DFT results

According to r2SCAN+U, BaSrMn2O5 (P4/mmm) has a rms displacement at 298 K (Ba, c) of 0.085 Å, a rms displacement at 298 K (Ba, perpendicular to c) of 0.069 Å, a rms displacement at 298 K (Sr, c) of 0.070 Å, a rms displacement at 298 K (Sr, perpendicular to c) of 0.067 Å, a rms displacement at 298 K (Mn, c) of 0.062 Å and a rms displacement at 298 K (Mn, perpendicular to c) of 0.056 Å.

According to r2SCAN, wurtzite-derived Mg2PN3 has a rms displacement at 298 K (Mg, a) of 0.067 Å, a rms displacement at 298 K (Mg, b) of 0.069 Å, a rms displacement at 298 K (Mg, c) of 0.084 Å, a rms displacement at 298 K (P, a) of 0.054 Å, a rms displacement at 298 K (P, b) of 0.051 Å and a rms displacement at 298 K (P, c) of 0.052 Å.

At the r2SCAN level, tetragonal Na3PS4 (P-42_1c) shows a rms displacement at 298 K (Na, c) of 0.180 Å, a rms displacement at 298 K (Na, perpendicular to c) of 0.205 Å, a rms displacement at 298 K (P, c) of 0.118 Å, a rms displacement at 298 K (P, perpendicular to c) of 0.114 Å, a rms displacement at 298 K (S, c) of 0.146 Å and a rms displacement at 298 K (S, perpendicular to c) of 0.138 Å.

According to r2SCAN+rVV10, EuIBr (Pnma) has a rms displacement at 298 K (Eu, a) of 0.123 Å, a rms displacement at 298 K (Eu, b) of 0.119 Å, a rms displacement at 298 K (Eu, c) of 0.125 Å, a rms displacement at 298 K (I, a) of 0.120 Å, a rms displacement at 298 K (I, b) of 0.124 Å and a rms displacement at 298 K (I, c) of 0.119 Å.